First-principles data

Crystal & Symmetry & System & Theory & Remark & Result \\
\hline
Sr3Al2SnGe & Imm2 & - & r2SCAN & - & lattice constant a 4.364 Å; lattice constant b 4.935 Å; lattice constant c 19.60 Å; density 3.999 g/cm³; mean distance to the nearest neighbour 2.943 Å; shortest distance between two atoms 2.532 Å \\
SrZn2F6 & C2/m & - & r2SCAN & - & energy of formation -3.11 eV/atom \\
Fr2KAgF6 & Fm-3m & - & SG4 & - & density of states within about 0.4 eV of the Fermi level 0.554 states/eV per atom \\
TiWMoAl9 & Fmm2 & Si dopant on an Al site (Si_Al) (next to 8 Al, 1 Mo, 1 Ti and 2 W), substituted fraction x = 1/27 & rev-vdW-DF2 & doubtful: it includes the strain energy of another functional's geometry & substitution energy 0.63 eV \\
RuS & P4/nmm & sheet, 1 layer & rVV10 & - & density of states within about 0.2 eV of the Fermi level 0.310 states/eV per atom \\
MnS & I-4m2 & In dopant on a Mn site (In_Mn), substituted fraction x = 1/16 & HSE06 & - & calculated widest gap near the Fermi level 2.049 eV; calculated gap between filled and empty levels 0.669 eV; net spin moment of the cell 4 μB; largest spin moment on one atom 4.447 μB \\
Hf2ZnN & - & (11-20) film, about 10 Å thick (on the ordered crystal's own axes), with Cd for the outermost Zn & HSE06 & - & calculated band gap 0.00 eV \\
Cd2Zn4S3Se3 & P3m1 & Sb dopant on a S site (Sb_S) (site 1 of 3), substituted fraction x = 1/12 & MACE-MPA-0+D3(BJ) (machine-learned potential) & - & substitution energy 2.12 eV \\
Sn6SiGe7 & R3m & - & PBEsol & - & bulk modulus 54 GPa \\
Sr6Hf6HO17 & I422 & - & BEEF-vdW & doubtful: the moment doesn't fit the electron count, so bands are partly filled on this k-mesh & largest spin moment on one atom 0.121 μB \\
HfZr2B6 & P6/mmm & Ta dopant on a Zr site (Ta_Zr), substituted fraction x = 1/12 & MACE-MPA-0 (machine-learned potential) & - & substitution energy 0.73 eV \\
In8As3Sb5 & Cm & Si dopant on an As site (Si_As) (site 2 of 3), substituted fraction x = 1/9 & r2SCAN & - & calculated gap between filled and empty levels 0.000 eV \\
MgSn3Zn4O8 & Pm & F substituting for O (site 8 of 8), 1 in 16 & r2SCAN+D3(BJ) & - & lattice constant a 6.743 Å; lattice constant b 4.092 Å; lattice constant c 9.213 Å; mean distance from the doped site to its 4 nearest neighbours 2.251 Å; change in volume per atom -1.617 % \\
C54 TiSi2 & - & Mg dopant on a Ti site (Mg_Ti), x_Mg = 12.5% & HSE06 & - & density of states within about 0.4 eV of the Fermi level 0.277 states/eV per atom \\
RbMgBiCl6 & P312 & neutral interstitial Cl (Cl_i), calculated in a cell of 27 atoms & LAK & - & net spin moment of the cell 1 μB; largest spin moment on one atom 0.376 μB \\
Zr6IrSn2 & P-62m & Ga substituting for Sn, 1 in 6 & r2SCAN & - & lattice constant a 8.013 Å; lattice constant c 3.525 Å; mean distance from the doped site to its 9 nearest neighbours 2.969 Å; change in volume per atom -1.068 % \\
FeSn2 & I4/mcm & Nb substituting for Fe, 1 in 8 & r2SCAN+rVV10 & not the ground state & substitution energy -0.43 eV \\
InAt3 & C2/m & - & LDA & - & mean electron mass 0.14 m_e \\
full-Heusler MnFe2Si & - & - & PET-OMat-S (machine-learned potential) & - & bulk modulus 272 GPa \\
TiNi2Al5 & - & (100) film, about 8 Å thick (on the ordered crystal's own axes), with Pt for the outermost Al & PBEsol & - & mean distance to the nearest neighbour 2.461 Å; height between the outermost atoms 5.971 Å; distance from a replaced site to the nearest atom of the rest of the film 2.513 Å \\
LuAG (Lu3Al5O12) & - & Y dopant on a Lu site (Y_Lu), substituted fraction x = 1/12 & HSE06 & - & lattice constant a 11.91 Å; mean distance from the doped site to its 8 nearest neighbours 2.362 Å; change in volume per atom 0.186 % \\
ZnTe & F-43m & Sc substituting for Zn, 1 in 16 & WC & doubtful: it includes the strain energy of another functional's geometry & substitution energy -0.41 eV \\
wurtzite AlAs & - & Sb dopant on an As site (Sb_As), substituted fraction x = 1/24 & r2SCAN & - & lattice constant a 4.019 Å; lattice constant c 6.612 Å; mean distance from the doped site to its 4 nearest neighbours 2.613 Å; change in volume per atom 1.097 % \\
Ti3Mn8Al & P3m1 & Hf dopant on a Ti site (Hf_Ti) (next to 3 Al, 12 Mn and 1 Ti), substituted fraction x = 1/9 & r2SCAN+SOC & doubtful: it includes the strain energy of another functional's geometry & substitution energy 0.18 eV \\